Q: What does HSE06 give for PdAgO2 [Pmna]?
A: The volume per atom is 13 A^3/atom.

Q: What does r²SCAN give for CaIn2O6Sn [R3] (+0.75% biaxial strain in the (10-10) plane)?
A: The unit cell dimension c is 14.85 Å, the mass density is 6.129 g/cm³, the nearest-neighbor distance averaged over all atoms is 2.114 Å, the minimum distance from In to its nearest neighbors is 2.111 Å, the longest center-to-vertex distance in the In coordination polyhedron is 2.296 Å and the strain perpendicular to the (10-10) plane is -0.667 %.

Q: What does r²SCAN0 give for RbBrF6 [R-3m]?
A: The calculated smallest valence-to-conduction band gap at the same k-point is 6.126 eV.

Task: estimate the HSE06 result for AgAuBaTe2 [Cmme].
Answer: mass density 7.569 g/cm³, nearest-neighbor distance averaged over all atoms 2.876 Å, lattice parameter along the a axis 6.345 Å, lattice parameter b 15.33 Å, unit cell dimension c 6.292 Å and avg. 1NN shell distance (Te site) 2.596 Å

Task: estimate the MS1 result for Cr3MnW2 [Amm2].
Answer: electronic density of states near the Fermi level (within about 0.2 eV) 0.803 states/eV per atom

Q: What does r²SCAN give for PbSn2ZnS4 [Cm] (-1.5% biaxial strain in the (100) plane)?
A: The ε_s is 22.

Task: estimate the r²SCAN+rVV10 result for Sr2Ir2ZnCd3 [Pm].
Answer: electronic density of states near the Fermi level (within about 0.4 eV) 0.466 states/eV per atom and E_mix (ref. SrIrZn2 and SrIrCd2, both R3m) 0.149 meV per atom

Q: What does PBEsol give for ordered Cd0.2Zn0.8S0.8Se0.2 [R3m]?
A: The formation energy is -0.7 eV/atom.

Q: What does PBEsol give for CdCsNaS2 [P3m1]?
A: The formation energy is -0.9 eV/atom.

Q: What does BLYP give for Br6I3LiNa2 [C2/m]?
A: The volume per atom is 40 A^3/atom.

Task: estimate the r²SCAN result for ordered Al0.75Ga0.25 [Pm-3m].
Answer: mass density 3.886 g/cm³, nearest-neighbor distance averaged over all atoms 2.834 Å, lattice parameter along the a axis 4.008 Å and ⟨d_NN⟩ (Al site, 12-fold coordination) 2.834 Å

Q: What does r²SCAN give for AuIn2Ti [P4/mmm]?
A: The volume per atom is 19 A^3/atom.

Q: What does LDA give for A15 Cr3Ge?
A: The volume per atom is 11 A^3/atom.

Task: estimate the HSEsol result for β-divanadium hydride [C2/m].
Answer: volume per atom 9 A^3/atom

Q: What does r²SCAN give for BaInPtZn [R3m] (+0.75% uniaxial strain along [0001]) (remark: without LO-TO splitting)?
A: The top zone-centre optical mode is 184 cm⁻¹.

Task: estimate the r²SCAN result for Cu3GeSr2 [R-3m].
Answer: volume per atom 20 A^3/atom